Simulation summary

- phenakite-type dilithium molybdate, H interstitial: the study of a defect (r²SCAN, against HSE06's band edges) formation energy of the defect with the Fermi level at mid-gap, under growth conditions that favour it 0.69 eV
- orthorhombic CaTiO3 (Pnma), Bi on Ti's site: the study of a defect (r²SCAN, against HSE06's band edges) formation energy of the defect with the Fermi level at mid-gap, under growth conditions that favour it 1.00 eV, formation energy of the defect on its preferred site (Fermi level at midgap, most favourable chemical potentials) 1.00 eV
- PuIrGe2 (Immm, #71): DFT (r2SCAN) modulus of elasticity in shear 58 GPa, modulus of elasticity 150 GPa
- MgZnGa(31-2) slab (C2/m, #12): DFT (r2SCAN) surface formation energy 0.78 J/m²
- tetragonal TlInSe2 (I4/mcm): hybrid DFT (HSE06) theoretical direct band gap 1.24 eV, theoretical band gap in the presence of spin-orbit coupling 1.04 eV, ρ_calc 6.80 g cm⁻³, energy above the convex hull of competing phases -49 meV per atom; vs experimental value: smallest direct gap 1.36 eV (TlSe type, single crystal, forbidden direct transition, extrapolated to zero pressure, optical absorption), band gap 1.2 eV (indirect), density 7.18 g/cm³ (tetragonal, single crystal, 293 K)
- α-Al4SiC4, Cd interstitial: the study of a defect (r²SCAN, against HSE06's band edges) formation energy of the defect with the Fermi level at mid-gap, under growth conditions that favour it 4.77 eV, formation energy of the interstitial with the Fermi level at midgap, referenced to the pure element 4.77 eV
- TaGe (P213, #198), C interstitial: DFT (r2SCAN) binding energy of a single interstitial C atom -2.30 eV, excess volume of the cell with one added C atom over the pristine cell 7.8 Å^3, Δμ_tot of the cell upon incorporation of a single C atom 0.00 Bohr magnetons
- MgVSi2O6(010) slab (C2/c, #15): DFT (r2SCAN) (remark: on (010), next to V) r2SCAN energy of CH4 fragments coadsorbed on neighboring sites 0.97 eV
- Sr16Mn7ZrMo8O48 (P-1, #2): r²SCAN+U ΔE_f -2.71 eV/atom
- ErRuAsO (P4/nmm, #129): DFT (r2SCAN) modulus of elasticity in shear 53 GPa, modulus of elasticity 138 GPa
- CeHf3O8 (P1, #1): hybrid DFT (HSE06) theoretical direct band gap 3.73 eV, theoretical band gap in the presence of spin-orbit coupling 3.54 eV
- MgIn2Te4 (R-3m): the study of doping limits (r²SCAN+rVV10, against HSE06's band edges) n-type Fermi-level pinning position below the conduction band edge -0.015 eV, p-type doping limit above the VBM 0.44 eV
- Sn15MoTe16 (Im-3m): r²SCAN+rVV10 bulk modulus 48 GPa
- CdRh2O4 (Fd-3m): r²SCAN+U magnetic moment per atom 0.00 μB/atom
- ordered Hg0.5Cd0.5S(001) slab (P-4m2, #115): r²SCAN+rVV10 ionization energy 5.99 eV
- Sc4Mg3Cu(321) slab (Im-3m, #229): DFT (r2SCAN) surface formation energy 1.18 J/m²